ZrSeTe, two-dimensional structure, cell parameters taken from MoSeTe / DFT (PBEsol) / N(E) within ~0.2 eV of E$_F$: 1.032 states/eV per atom
ordered Mg$_{0.75}$Zn$_{0.25}$O (Pm-3m) / WC / modulus of rigidity (Hill average): 110.4 GPa / VRH-averaged elastic modulus E: 270.9 GPa / C$_{11}$: 284.2 GPa / C$_{12}$: 105.8 GPa / C$_{44}$: 127.3 GPa